First-principles data

According to DFT-HSE06, Pt3In (P6_3/mmc, No. 194) has a calculated bandgap of 0.00 eV. Experiment gives Pt3In (Cu3Au type, Pm-3m) a band gap of 0 eV (a metal, no gap).
At the DFT-r2SCAN level, gasparite-(La) (lanthanum arsenate) shows a calculated max. energy gap near E_F of 5.143 eV and a calculated E_gap (HOMO-LUMO) of 5.143 eV.
According to DFT-HSE06, a TiPt8(1 0 0) slab (I4/mmm, No. 139) (12.4 Å film) has a work function φ of 5.25 eV.
At the DFT-HSE06 level, a C-on-N substitution (C(N)) in ScZrN2 (R-3m, No. 166) (1 in 14) shows a near-Fermi-level density of states (DOS, window half-width ≈ 0.4 eV) of 0.185 states/eV per atom.
According to DFT-r2SCAN, a neutral Nb vacancy (site 2 of 5) in TiNb14Al (P4/mmm) (32-atom cell) has a near-Fermi-level density of states (DOS, window half-width ≈ 0.4 eV) of 1.044 states/eV per atom.
According to DFT-r2SCAN, ordered HgS0.5Se0.5 (R3m, No. 160) has a cell length a of 4.285 Å, a c-axis length of 21.05 Å, a density ρ of 7.622 g cm⁻³, an avg. NN distance r_NN of 2.596 Å and a mean interatomic distance between mercury and its 4 nearest neighbouring atoms of 2.628 Å.
According to MN12-SX, ordered Mg0.5Zn0.5Se (Pm, No. 6) has a calculated bandgap of 2.92 eV.
At the DFT-r2SCAN level, Sr2AgZn (Amm2) shows a near-Fermi-level density of states (DOS, window half-width ≈ 0.2 eV) of 0.668 states/eV per atom and an average band velocity magnitude at E_F of 4.374 10⁵ m/s.